Computed values

crystal & space group & case & experimental value & functional & result \\
\hline
orthorhombic As$_{2}$Ca$_{3}$Pt & No. 62 & - & - & r2SCAN+rVV10 & shear modulus 33 GPa; E 83 GPa \\
B1 barium telluride & - & no spin & BaTe (Fm-3m): density 5.13 g/cm³ (298 K), cohesive energy 707 kJ/mol (heats of formation) & r²SCAN & density ρ 4.99 g cm⁻³; cohesive energy of the solid 4.27 eV per atom \\
RuRh & P-6m2 & dilute Cu solute & - & r²SCAN & Cu solution enthalpy 0.28 eV; solution enthalpy ΔH$_{sol}$ of Cu at the solid solubility limit 0.28 eV; relaxation volume of the Cu solute -1.3 Å3; excess of the dissolution enthalpy at saturation over its element-referenced value 0.00 eV \\
orthorhombic BaN$_{2}$O$_{2}$Si$_{2}$ & No. 60 & - & - & an estimate of Ce³⁺'s light (r2SCAN+U ΔSCF and a learned potential's force constants) & estimated Ce³⁺ Stokes shift 0.16 eV; estimated bandwidth of each component of the Ce³⁺ emission doublet at room temperature 163 meV \\